Simulation summary

crystal & case & functional & remark & ΔE_ads for the molecularly adsorbed state (negative = stable) [eV] \\
\hline
β-Si3N4(0001) with 6.0 OH and 6.0 NH per nm² & butanal adsorbed, 1.50 nm² cell & ωB97M-V//r2SCAN+rVV10 & not checked against measurements; the slab has a lower form & -0.79 \\
clean Mo(110) surface & tetrakis(dimethylamido)hafnium adsorbed on a full inhibitor layer of butanal (bound by butanal → C4H7O* + ½ H2; 5.9 per nm²), less one molecule per cell,, 1.54 nm² supercell & r2SCAN+rVV10 & not checked against measurements & -0.77 \\
H-terminated Ru(0001) with one H atom in every fcc hollow & (dimethylamino)trimethylsilane adsorbed, 1.01 nm² supercell & RPBE//r2SCAN+rVV10 & not checked against measurements & 0.41 \\
clean W(110) surface & (cyclopentadienyl)trimethoxohafnium adsorbed, 1.13 nm² supercell & optB88-vdW//r2SCAN+rVV10 & not checked against measurements & -3.37 \\